DFT results

α-aluminum oxide (#167), point defect Pd_Al, lowest-energy structure taken separately for each charge | HSE (remark: the supercell may bias an open shell's anisotropy; not checked against measurements) | slope of the formation energy with tensile biaxial strain in the (001) plane (charge -1, Fermi level at the valence band top) -364 meV/% | slope of the formation energy with tensile strain under uniaxial stress along [100] (charge -1, Fermi level at the valence band top) -127 meV/%
beta-silicon nitride, point defect N_Si, lowest-energy structure taken separately for each charge | r²SCAN (remark: the supercell may bias an open shell's anisotropy; not checked against measurements) | slope of the formation energy with tensile biaxial strain in the (001) plane (charge 0) 248 meV/% | slope of the formation energy with tensile strain under uniaxial stress along [100] (charge 0, minimum over orientations) 44 meV/% | slope of the formation energy with tensile strain under uniaxial stress along [100] (charge 0, maximum over orientations) 123 meV/%
monoclinic gallium(III) oxide, Cl_O-Li_Ga, lowest-energy structure taken separately for each charge | r²SCAN (remark: the supercell may bias an open shell's anisotropy; not checked against measurements) | slope of the formation energy with tensile biaxial strain in the (001) plane (charge 0) -162 meV/% | slope of the formation energy with tensile strain under uniaxial stress along [100] (charge 0) -46 meV/%
monoclinic hafnia (#14), point defect Fe_Hf, lowest-energy structure taken separately for each charge | DD-r²SCAN (remark: the supercell may bias an open shell's anisotropy; not checked against measurements) | slope of the formation energy with tensile biaxial strain in the (001) plane (charge -1, Fermi level at the valence band top) 50 meV/% | slope of the formation energy with tensile strain under uniaxial stress along [100] (charge -1, Fermi level at the valence band top) -30 meV/%
IGZO (#10), W_In-V_Ga, ordered cation distribution, stable (not metastable) configuration for each charge state | DD-r²SCAN (remark: the supercell may bias an open shell's anisotropy; not checked against measurements) | slope of the formation energy with tensile biaxial strain in the (001) plane (charge +1, Fermi level at the valence band top) 28 meV/% | slope of the formation energy with tensile strain under uniaxial stress along [100] (charge +1, Fermi level at the valence band top) 5 meV/%
disilicon dinitride oxide (#36), V_Si-H_i, lowest-energy structure taken separately for each charge | HSE (remark: the supercell may bias an open shell's anisotropy; not checked against measurements) | slope of the formation energy with tensile biaxial strain in the (001) plane (charge -2, Fermi level at the valence band top) -91 meV/% | slope of the formation energy with tensile strain under uniaxial stress along [100] (charge -2, Fermi level at the valence band top) -75 meV/%
hexagonal La2O3 (P-3m1), C on O's site, in its lowest form at each charge | r²SCAN (remark: the supercell may bias an open shell's anisotropy; not checked against measurements) | slope of the formation energy with tensile biaxial strain in the (001) plane (charge -1, Fermi level at the valence band top) -68 meV/% | slope of the formation energy with tensile strain under uniaxial stress along [100] (charge -1, Fermi level at the valence band top) -13 meV/%
c-indium(III) oxide, point defect Pd_In, lowest-energy structure taken separately for each charge | DD-r²SCAN (remark: the supercell may bias an open shell's anisotropy; not checked against measurements) | slope of the formation energy with tensile biaxial strain in the (001) plane (charge 0, minimum over orientations) 4 meV/% | slope of the formation energy with tensile biaxial strain in the (001) plane (charge 0, maximum over orientations) 61 meV/% | slope of the formation energy with tensile strain under uniaxial stress along [110] (charge 0, minimum over orientations) -9 meV/% | slope of the formation energy with tensile strain under uniaxial stress along [110] (charge 0, maximum over orientations) 48 meV/%